Simulation summary

formula; symmetry; observed; theory; remark; formation energy [eV/atom]
monoclinic PbSr2Ge3Sb3As; Cm, No. 8; -; DFT (r2SCAN); -; -0.39
hexagonal Ir2Si; P-62m, No. 189; -; hybrid DFT (HSE06); doubtful: it includes the strain energy of another functional's geometry; -0.44
monoclinic SnGe2SiO8; C2/m, No. 12; -; DFT (LDA); -; -2.25
cubic SnIrTa; F-43m, No. 216; -; RPA@r²SCAN; -; -0.59
In2GaAs3; Imm2; -; r²SCAN+D3(BJ); doubtful: it includes the strain energy of another functional's geometry; -0.38
Au2CdSnSeTe3; Cm; -; hybrid DFT (HSE06); -; -0.25
triclinic Hg6S2TeSe3; P1, No. 1; -; DFT (PBEsol); -; -0.19
tetragonal Cu2BeSiTe4; I-4, No. 82; -; DFT (LDA); doubtful: it includes the strain energy of another functional's geometry; -0.13
orthorhombic Hg2SeTe; Pmc2_1, No. 26; -; PET-OMat-S (machine-learned potential); -; -0.17
hexagonal Zr4O2SbS; P-6m2, No. 187; -; DFT (r2SCAN); -; -1.78
Ba2ZrPdO6; Fm-3m; -; DFT (LDA); -; -2.75
PbHg3S2Te2; R3m; -; PET-MAD-S 1.6 (machine-learned potential); -; -0.20
NiAu3; P4/mmm; -; DFT (LDA); -; 0.03
monoclinic Sc2Te2Se; Cc, No. 9; -; OFR2; -; -1.45
HfVGa; Imma; -; r²SCAN+SOC; -; -0.38
monoclinic LaBa2AsO6; C2/m, No. 12; -; DFT (PBEsol); -; -2.63
AlB2-type tantalum diboride; -; formation enthalpy = -50 kcal/mol (298 K); hybrid DFT (HSE06); -; -0.73
trigonal MoSnS3Te; P3m1, No. 156; -; r²SCAN+D3(BJ); -; -0.47
HfScTa4; F-43m; -; BEEF-vdW; -; 0.20
orthorhombic CrTa3; Immm, No. 71; -; hybrid DFT (HSE06); -; 0.23
rhombohedral Zn2HgMgTe4; R3m, No. 160; -; r²SCAN-L; doubtful: it includes the strain energy of another functional's geometry; -0.53
hexagonal Al2PtRhTi2; P-6m2, No. 187; -; RPA@r²SCAN; doubtful: it includes the strain energy of another functional's geometry; -0.84
monoclinic Si2STe3; Cm, No. 8; -; r²SCAN+D3(BJ); -; -0.22
Li2Cd2PBi; R3m; -; PBEsol+D3; doubtful: it includes the strain energy of another functional's geometry; -0.33
orthorhombic K2CsBr3; Immm, No. 71; -; DFT (r2SCAN); -; -2.07
rhombohedral RbCsHCl; R3m, No. 160; -; WC; -; -1.08
LaAg2Au2In; Imm2; -; DFT (r2SCAN); -; -0.44
AlTiPt6; P4/mmm; -; DFT (PBEsol); -; -0.83
rhombohedral cobalt carbodiimide; R-3m, No. 166; -; DFT (PBEsol); -; 0.25
Mg2Ga; P63/mmc; Mg2Ga (P-62c): formation enthalpy = -35.1 kJ/mol (referred to solid Mg and solid Ga); r²SCAN+rVV10; -; -0.04
cubic InCuLaSr; F-43m, No. 216; -; DFT (PBEsol); -; -0.18
monoclinic Sc6P3TeSe2; C2/m, No. 12; -; PET-MAD-S 1.6 (machine-learned potential); -; -1.74